Computed values

The Sc_Ga–Mn_Ga pair in wurtzite GaN (charge +2, spin 1, about Cs symmetry, nucleus: Ga with 4 N at 1.92 to 2.04 Å, 3.2 Å from the atom with the most spin, mean of 2 alike) was studied in DD-PBE0 on HSE06 geometries (remark: the isotropic part lacks core polarization), where its isotropic ⁶⁹Ga hyperfine coupling a equals 23.3 MHz and its axial ⁶⁹Ga hyperfine coupling b (A∥ = a + 2b) equals 1.94 MHz. Ti on Ga's site next to interstitial H in β-Ga2O3 (space group C2/m) (charge +1, spin 1/2, on the Ga site with 6 O at a mean 2.00 Å, about C1 symmetry, nucleus: Ga with 6 O at 1.92 to 2.13 Å, 3.19 Å from the atom with the most spin) was studied in HSE06 (remark: the isotropic part lacks core polarization), where its isotropic ⁶⁹Ga hyperfine coupling a equals 50.3 MHz and its axial ⁶⁹Ga hyperfine coupling b (A∥ = a + 2b) equals 0.85 MHz. Within DD-PBE0 on HSE06 geometries, the O_As–B_Ga pair in zinc-blende GaAs (space group F-43m) (charge 0, spin 1/2, about C3v symmetry, nucleus: Ga with 4 As at 2.46 Å, 7.62 Å from the atom with the most spin, mean of 3 alike) (remark: this charge is never the stable one; the isotropic part lacks core polarization) is found to have an isotropic ⁶⁹Ga hyperfine coupling a of 31.0 MHz and an axial ⁶⁹Ga hyperfine coupling b (A∥ = a + 2b) of 1.05 MHz.